GaP(001)-(2×2), H-covered, neutral B atom on Ga's site, one H on each dimer, 1.18 nm² cell by ωB97M-V//r2SCAN+rVV10 (remark: r2SCAN+rVV10 missed its lab check) => segregation energy from the tenth atomic layer to the second atomic layer (negative if favourable) -0.09 eV, segregation energy from the tenth atomic layer to the fourth atomic layer (negative if favourable) -0.49 eV, segregation energy from the tenth atomic layer to the sixth atomic layer (negative if favourable) -0.01 eV, segregation energy from the tenth atomic layer to the eighth atomic layer (negative if favourable) -0.14 eV